DFT (LDA) gives Mn3ReGa4Si4 in I4mm (remark: doubtful: it includes the strain energy of another functional's geometry) an enthalpy of mixing ΔH_mix from the P4/nmm end members ReGaSi and MnGaSi of 21.36 meV/atom.